DFT results

1. alpha-AlF₃ (01-12) slab with one surplus AlF₃ formula unit on the surface, reaction Al* + 3 F* + Hacnac(g) → AlF2(acnac)(g) + HF(g) (acnac = 4-iminopent-2-en-2-olate) at the added Al atom (originally bonded to 5 F), 1.92 nm² surface cell: rev-vdW-DF2//r2SCAN+rVV10 (remark: r2SCAN+rVV10 missed its lab check on which materials etch) overall reaction energy per atom removed 1.91 eV
2. fluorine-terminated m-ZrO₂(-111) with a F surface density of 18.0 nm⁻², reaction Zr* + 4 F* + Hhfac(g) → Zr vacancy + ZrF3(hfac)(g) + HF(g) at a top Zr atom (originally bonded to 6 F; already out on the surface, 6.4 Å from its lattice site), rebuilt surface structure, A_cell = 1.33 nm²: HSE06-D3(BJ)//r2SCAN+rVV10 (remark: r2SCAN+rVV10 missed its lab check on which materials etch; the surface has many rebuilt forms, and lower ones may exist; the surface is metastable, as it has a lower form) overall reaction energy per atom removed 2.39 eV